We ran HISS + transition-state theory with a kT/h prefactor on a Si dangling bond (backed by three Si, a centre of the Pb family) near the interface of SiO2 on (001)-oriented Si (structure model 2) (1.2 Å into the Si from interface 2, total charge 0, reaction: Si-H + HF → Si-F + H2) (remark: one path at one site in one model; more than one step, with one saddle converged; the products have a lower arrangement; not checked against measurements) and found that its log10 of the zero-point-corrected reverse rate per second (at 125 °C) is -12.8 and its log10 of the zero-point-corrected reverse rate per second (at 400 °C) is -2.1.